DFT results

Compound & Space group & Functional & d(log moment)/d(log volume) & Hydrostatic bulk modulus [GPa] \\
\hline
tetragonal Sn$_{2}$ZnLa$_{5}$ & I4/mcm, No. 140 & r2SCAN meta-GGA & 6.07 & 36.9 \\
CoFeN2 & R3m & r2SCAN meta-GGA & 2.08 & 135 \\
CrSn2V3(PO4)6 & P1 & r2SCAN+U & 0.03 & 52.3 \\
orthorhombic MnAgLa$_{2}$Se$_{5}$ & Cmcm, No. 63 & r2SCAN meta-GGA & 0.34 & 65.9 \\
cubic Ni$_{4}$MnSc & F-43m, No. 216 & r2SCAN meta-GGA & 0.50 & 163 \\
Re3Fe2 & P4132 & r2SCAN meta-GGA & 1.99 & 293 \\
tetragonal Ir$_{12}$Fe$_{3}$Cr & P4/mmm, No. 123 & r2SCAN meta-GGA & 1.31 & 305 \\
Ba2Ti2Fe2As4O & I4/mmm & r2SCAN meta-GGA & 0.74 & 68.9 \\